First-principles data

* InGaZnO4 (R3m) with B on 6.25% of the In sites (7.7×10²⁰ cm⁻³), crystal with Ga and Zn in separate layers, periodic array of neutral dopants, at the undoped r2SCAN lattice, site symmetry 3m: r²SCAN (remark: not checked against measurements; another form is close in energy, and other methods may prefer it) average B nearest-neighbor distance 2.216 angstrom, distance from B to its closest neighboring atom 1.419 angstrom, longest B nearest-neighbor bond length 3.012 angstrom, distance of B from the ideal lattice position 0.99 angstrom, ⟨dNN⟩ of the replaced atom in the pure host 2.188 angstrom, average linear lattice strain if the cell were allowed to relax -0.123 %
* reaction Ir(EtCp)(chd)* → Ir(cyclo[C(CHCH3)CHCHCHCH])(chd)* + H* on Ir(111) precovered with 3.7 NH per nm², 1.61 nm² cell, chd: 1,3-cyclohexadiene: RPBE//rev-vdW-DF2 (remark: the layer has a lower arrangement that the search missed; the search may have missed a lower arrangement of the layer; it binds differently on the clean surface) transition-state energy relative to that on the clean surface, both referenced to the gas phase 0.78 eV
* MgZnO2:In (space group Pmc2₁) with In substituting 6.25% of Zn, [In_Zn] = 1.3×10²¹ cm⁻³, ordered alloy, periodic array of neutral dopants, at the undoped r2SCAN lattice, no spin-orbit coupling: LAK on r2SCAN geometries (remark: not checked against measurements) EF − E_CBM of the pure host at equal electron concentration with a homogeneous compensating background charge 1.086 eV
* In impurity at the bcc-Mo Σ13(431)[-111] STGB, one solute atom per 1.01 nm²: r²SCAN (remark: not checked against measurements) segregation energy to the free surface, referenced to a substitutional solute in bulk Mo, without solute migration to another surface site after cleavage (negative favours segregation) -2.21 eV
* non-crystalline SiO2 with 1 mol of OH per 6 mol of Si (simulation cell Si36O75H6), one CO2 molecule, at one cell's bottleneck, in a ring of 11 Si and 11 O atoms, centred 1.91 Å from the nearest atom of the undisturbed glass, closest contact O to H 2.18 Å, at the transition state: r2SCAN+rVV10 (remark: the glass is a bond-switching model) total Bader charge of the molecule -0.06 e, maximum bond length in the molecule 1.169 angstrom, maximum host-atom displacement 0.85 angstrom, glass deformation energy E_def 0.56 eV
* pristine α-Al2O3(0001), I atom (bonded to Ti, and to Al of the surface; I-Ti 3.14 Å, I-surface Al 2.61 Å; one of 2 alike) of intact adsorbed TiI4, coverage 0.73 per nm²: HSE06 ΔSCF on r2SCAN+rVV10 geometries (remark: not checked against measurements; partly dissociated, with a bond stretched by over 18%; at best metastable, as a reacted form is lower) core-level I 3d5/2 binding-energy shift (relative to I bonded to Ti in gaseous titanium tetraiodide) -1.69 eV
* Ni2Si (Pnma), Sc on Si's site, rich limits set by the pure elements or spontaneous vacancies, ignoring other compounds: RPBE on r2SCAN geometries (remark: not checked against measurements) heat of solution of bulk scandium at the Ni-rich limit -0.96 eV, heat of solution of bulk scandium at the Si-rich limit 0.58 eV
* 4H-SiC (P63mc, No. 186), F_C-Be_Si associate, 4H polytype, charge 0, spin 1/2, on the hexagonal site of Si and the quasi-cubic site of C, about C1 symmetry, nucleus: Si with 3 C at 1.85 to 1.86 Å, with the most spin: r2SCAN on HSE06 geometries (remark: this charge is never the stable one; the isotropic part lacks core polarization) Fermi-contact hyperfine coupling a for silicon-29 -364 MHz, anisotropic HF interaction constant b for ²⁹Si (defined by A∥ = a + 2b) -62.6 MHz
* hydroxylated (101) face of α-cristobalite SiO2 with 4.9 OH nm⁻² present as single silanols, band of the symmetric C-H stretch of CH3 bonded to C (one mode per cell) at the reacting site before the step O-Ru(EtCp)* + N2H4 → O-Ru(NHNH2)* + EtCpH (earlier: Ru(EtCp)(dmpd) binds at O-H and loses dmpd as Hdmpd; dmpd = 2,4-dimethylpentadienyl), 1.6 nm² cell: rev-vdW-DF2 mean length of the bonds involved in the stretch 1.102 angstrom
* CH3N(CH3)CH2C(CH3)O* on Al/Cu-terminated η2-CuAl(001), Miller indices in the b < c < a setting: RPBE//rev-vdW-DF2 (remark: the same calculation in rev-vdW-DF2 missed its lab check on binding energies) Gibbs free energy change on adsorption (harmonic) at 200 °C and 10 Pa 0.32 eV, Gibbs free energy change on adsorption (harmonic) at 300 °C and 10 Pa 0.65 eV, Gibbs free energy change on adsorption (harmonic) at 400 °C and 10 Pa 0.97 eV
* ScAl7N8 (Cm, No. 8), Ag_Al center, an ordered alloy, on the 2a site with 4 N neighbours at a mean 1.91 Å: DD-RSH-CAM nearest-neighbour Ag–N distance, charge state +4 2.08 angstrom, Ag off-site displacement, q = +4 0.73 angstrom, nearest-neighbour Ag–N distance, charge state +1 2.15 angstrom, Ag off-site displacement, q = +1 0.05 angstrom, nearest-neighbour Ag–N distance, charge state 0 2.15 angstrom, Ag off-site displacement, q = 0 0.14 angstrom
* gaseous AlOF, name: fluorooxoaluminium: binary-encounter-Bethe (BEB) theory on G0W0 levels//ωB97X-D3(BJ) (remark: not checked against measurements) electron kinetic energy at the ionisation cross-section peak (E_peak) 85 eV
* polar Pca2_1 ZrO2(001) slab between the Ta faces of two TaC(111) electrodes shorted together, 8 cation planes thick, rock-salt TaC strained to fit the film, abrupt single-domain model, polarization counted from cubic fluorite: TASK on r2SCAN+rVV10 geometries (remark: not checked against measurements) out-of-plane internal field E_int in the film (positive if parallel to the polarization) 4.7 MV/cm
* wurtzite GaN (P63mc), Ca on Ga's site next to Fe on Ga's site, charge +1, spin 5/2, about Cs symmetry, nucleus: Ga with 4 N at 1.94 to 1.97 Å, 3.17 Å from the atom with the most spin, mean of 2 alike: HSE06 (remark: the ground state is unsure; the isotropic part lacks core polarization) gallium-69 hyperfine parameter along the principal axis of weakest coupling 7.13 MHz, gallium-69 hyperfine parameter along the principal axis of second-strongest coupling 7.78 MHz, principal value of A(⁶⁹Ga) with the greatest magnitude 10.3 MHz
* Cu substituting for Al at the coincidence interface of NiAl(110) with Ta-terminated WC-type TaN(0001), substituting for Al 3.2 Å from the interface plane, one solute atom per 1.51 nm², matched at 13:20 surface cells, rotated by 16.1°, TaN strained by 1.5% and -0.6%: r²SCAN (remark: not checked against measurements; an idealized interface, with no sites tried inside the TaN) solute segregation energy, referenced to a substitutional site in bulk NiAl (negative values favour segregation) -0.21 eV
* InGaZnO4 with an amorphous structure, In atom (bonded to 5 O and 1 H; to 6 O without the defect; 2.08 Å from the defect) at an O vacancy with one H 3.5 Å away (charge -1; as H on metal; the missing O was bonded to 3 In and 1 Zn; the metals nearest to the vacant site are Zn at 1.5 Å, Zn at 1.7 Å, Zn at 1.8 Å, Zn at 2.4 Å and Zn at 3.2 Å): HSE06 on r2SCAN geometries (remark: such values missed their lab check, which had only other elements; a learned potential made the glass; metals trap two of the electrons, and in HSE06 such forms are almost never as stable as charge +1; includes a lasting rearrangement of the glass) ¹¹⁵In quadrupolar coupling constant C_Q 154 MHz